DFT results

We ran r²SCAN ΔSCF on r²SCAN+rVV10 geometries on a C atom (bonded to 2 C and Co, and to Mo of the surface) of intact adsorbed dicobalt hexacarbonyl tert-butylacetylene on clean (110) surface of molybdenum (θ = 0.65 nm⁻²) (remark: not checked against measurements; partly dissociated, with a bond stretched by over 18%) and found that its core-level C 1s binding-energy shift (relative to C bonded to 2 C and 2 Co in gaseous CCTBA, after adding the adsorbate-free surface's work function) is -2.31 eV, its initial-state part of the C 1s shift (relative to C bonded to 2 C and 2 Co in gaseous CCTBA, after adding the adsorbate-free surface's work function) is 0.07 eV and its final-state (screening) part of the C 1s shift (relative to C bonded to 2 C and 2 Co in gaseous CCTBA, after adding the adsorbate-free surface's work function) is -2.38 eV.
When interstitial tungsten ($\mathrm{W_{i}}$) in gallium nitride GaN (charge +2, spin 1, about Cs symmetry, nucleus: Ga with 4 N at 1.89 to 2.05 Å and 1 Ga at 2.62 Å, 3.25 Å from the atom with the most spin, mean of 2 alike) is calculated with DD-PBE0 on HSE06 geometries, the quadrupole coupling eQVzz/h of ⁶⁹Ga is -28.6 MHz and the net spin on the atom (in its Voronoi cell) is 0.006 electrons.
When P21/c HfO$_{2}$ with 6.25% of the cations replaced by Tm, charge-balanced by O vacancies at 1.56% site concentration (fully relaxed, single Hf$_{30}$Tm$_{2}$O$_{63}$ SQS) is calculated with HSE06 on r²SCAN+rVV10 geometries (remark: not checked against measurements; 4f levels left out), the highest filled level relative to the polar Pca21 phase's (aligned at the anions) is 0.02 eV and the lowest empty level relative to the polar Pca21 phase's (aligned at the anions) is 0.21 eV.
When hydrogen incorporated at one Sc lattice site 2.6 Å beneath the ScSi(010) surface (Sc-terminated) (axes c < a < b, H sits at the side of the vacancy, whose formation is included) is calculated with BEEF-vdW on rescaled rev-vdW-DF2 geometries (remark: the same calculation in rev-vdW-DF2 missed its lab check on pure metals; run without spin, though it may be magnetic), the substitution energy (H taken from gaseous ½ H2, Sc returned to solid Sc) is 3.07 eV and the segregation energy (from the like site 4.8 Å deep, negative if this site is favored) is -0.13 eV.
When the ligand transfer Cl* + Ga(CH3)3 → CH3* + GaCl(CH3)2, which hands CH3 to a top Hf atom (originally bonded to 4 O and 3 Cl) on m-HfO$_{2}$($\bar{1}$11) chlorinated to 9.2 Cl per nm² (1.31 nm² surface cell) is calculated with r²SCAN+rVV10 (remark: a far lower form of the product probably exists; includes the strain of a crowded layer), the zero-point correction to the reaction energy (from the separated reactants to the separated products) is 0.03 eV.
We ran DFT-r2SCAN on the zirconium boride ZrB$_{2}$ [P6/mmm] (AlB$_{2}$-type phase, stretched in the [0001] direction under uniaxial stress conditions) and found that its transverse strain (perpendicular to the load and to [2-1-10], at 30% tensile strain) is -3.3 %, its transverse strain (perpendicular to the load and to [2-1-10], at 32.5% tensile strain) is -3.5 %, its transverse strain (perpendicular to the load and to [2-1-10], at 35% tensile strain) is -3.6 % and its transverse strain (perpendicular to the load and to [2-1-10], at 37.5% tensile strain) is -3.8 %.
When the etch step *OH + *OH → *O + H2O(g) (H2O forming from OH and a neighbouring OH; once the site has reacted with 2 HBr) on bare NiO(100) (1.38 nm² cell) is calculated with transition-state theory on HSE06-D3(BJ)//r²SCAN+rVV10 (remark: not checked against measurements; no Hubbard U; the initial surface may have a lower form), the log10 of the rate constant of crossing the barrier in s⁻¹ (25 °C) is -18.0, the log10 of the rate constant of crossing the barrier in s⁻¹ (250 °C) is -4.6 and the log10 of the rate constant of crossing the barrier in s⁻¹ (600 °C) is 2.5.
When gold on the titanium site ($\mathrm{Au_{Ti}}$) in rutile (TiO$_{2}$) (magnetic moment 1 μB in charge state 0 and 0 μB in charge state -1, metastable configuration in charge states 0 and -1) is calculated with DFT-HSE06 (remark: one charge is never the lowest (negative U); depends on the cell's size; a lower state was found; such energies were too low in their lab check), the vertical emission energy if radiative (electron capture at charge 0) is 0.90 eV and the vertical photoionization energy (electron release from charge -1) is 2.66 eV.